Simulation summary

K2TiO3 in Cmcm; derived from HSE06, and from the study of self-trapping (r2SCAN, with the carrier's self-interaction removed), with any spin-orbit correction; calculated E_g (incl. any SOC shift) − small electron polaron level depth: 3.69 eV
monoclinic ordered LiGaTe0.5S1.5 in C2; r2SCAN+rVV10; E_f: -1.05 eV/atom
tetragonal BaCu2O2 in I4_1/amd, (100) facet; PBEsol (remark: may be polar); γ_surf: 0.81 J m⁻²
orthorhombic SrPbO3 in Pnma; HSE06 with spin-orbit coupling where it matters, at 300 K; density of states effective mass for electrons m_de with the HSE06 hybrid functional: 0.45 m0
Dy10Sn3Sb3 in P-62m; r2SCAN+rVV10; particle elongation (Gibbs–Wulff construction): 1; degree of flatness of the equilibrium particle shape: 1.12; Wulff area ratio A_{hkl}/A_total for the dominant form: 39 %; weighted surface energy of the Wulff shape: 1.28 J m⁻²; E_f of a 5 nm nanoparticle: -0.728 eV/atom; Wulff shape sphericity Ψ: 0.96
tetragonal MgZr2Be2 in P4/mbm, (211) facet; r2SCAN; γ_surf: 1.90 J m⁻²
La3Mn2Sb3O14 in R-3m; r2SCAN+U (remark: the magnetic order is undecided); net magnetization: 0.00 Bohr magnetons per atom
tetragonal Ba2SrIn2O6 in I4/mmm; r2SCAN; calculated minimum direct energy gap: 2.10 eV